crystal; symmetry; functional; remark; E_f [eV atom⁻¹]; expt.
rhombohedral intermetallic PtRhCu2; R3m, no. 160; DFT (PBEsol); -; 0.01; -
LiIn; R-3m; LAK; doubtful: it includes the strain energy of another functional's geometry; -0.18; -
trigonal HgPb3STe3; P3m1, no. 156; PET-OMat-S (machine-learned potential); -; -0.25; -
tetragonal barium hafnium sulfide (BaHfS3); I4/mcm, no. 140; optB88-vdW; doubtful: it includes the strain energy of another functional's geometry; -2.14; -
tetragonal lithium tantalum niobium oxide (Li2TaNbO6); P4/mmm, no. 123; SevenNet-l3i5 (machine-learned potential); -; -2.44; -
TaMoC2; Imm2; DFT (PBE); doubtful: it includes the strain energy of another functional's geometry; -0.21; -
hexagonal CdCaAsI; P-6m2, no. 187; SCAN; -; -0.72; -
Ca2SnZrO6; Fm-3m; LAK; -; -2.96; -
orthorhombic tin gallium oxide (SnGa2O4); Ama2, no. 40; DFT (PBE); doubtful: it includes the strain energy of another functional's geometry; -1.59; -
orthorhombic intermetallic SmCoSn2; Cmcm, no. 63; DFT (PBE); -; -0.46; -
rhombohedral HgAsSe2; R-3m, no. 166; DFT (PBE); -; -0.05; -
tetragonal intermetallic RuNiAl2; P4/mmm, no. 123; DFT (PBE); -; -0.68; -
zinc-blende ZnSe; -; MACE-MPA-0 (machine-learned potential); -; -0.73; formation enthalpy -163 kJ/mol
rhombohedral intermetallic La3Co2; R-3, no. 148; DFT (PBEsol); -; -0.02; -
delafossite-type TaCuN2; -; DFT (PBEsol); doubtful: it includes the strain energy of another functional's geometry; -0.81; -
trigonal magnesium mercury nitride (MgHg2N2); P-3m1, no. 164; DFT (r2SCAN); doubtful: it includes the strain energy of another functional's geometry; 0.55; -
trigonal copper gold bromide (CuAuBr2); P3m1, no. 156; PET-MAD-S 1.6 (machine-learned potential); doubtful: it includes the strain energy of another functional's geometry; -0.21; -
hexagonal indium beryllium arsenide (InBeAs); P6_3/mmc, no. 194; PET-MAD-S 1.6 (machine-learned potential); -; -0.01; -
Ti3Ta3C4Si2; P3m1; SevenNet-l3i5 (machine-learned potential); -; -0.76; -
orthorhombic hafnium zirconium niobium oxide (Hf2ZrNbO8); C222, no. 21; DFT (r2SCAN); -; -3.53; -
tetragonal Pb2CGe; P-4m2, no. 115; DFT (r2SCAN); -; 0.98; -
trigonal NbPBr; P3m1, no. 156; PBE+D3(BJ); -; -0.52; -
monoclinic Ge4SSeTe2; Cm, no. 8; rev-vdW-DF2; -; -0.17; -
BaSrFeBiO6; F-43m; DFT (PBEsol); -; -1.96; -
orthorhombic Ca6As2Cl3Br3; Pmmm, no. 47; PET-OMAD-S (machine-learned potential); -; -1.96; -
ScAlO3; R32; DFT (PBE); doubtful: it includes the strain energy of another functional's geometry; -3.19; -
trigonal HgCu5SbO6; P-31c, no. 163; SevenNet-0 (machine-learned potential); -; -0.64; -
monoclinic titanium chromium nitride (Ti3Cr2N5); C2/m, no. 12; rVV10; doubtful: it includes the strain energy of another functional's geometry; -1.23; -
InGa2N2Sb; P3m1; PBE+D3; -; -0.24; -
tetragonal intermetallic Fe2CoPd; P4/mmm, no. 123; r2SCAN+rVV10; doubtful: it includes the strain energy of another functional's geometry; -0.02; -
monoclinic yttrium indium nitride (YIn5N6); P2/m, no. 10; DFT (PBE); doubtful: it includes the strain energy of another functional's geometry; 0.00; -
orthorhombic cesium mercury vanadium fluoride (CsHgVF6); Imma, no. 74; PBE+U; -; -2.74; -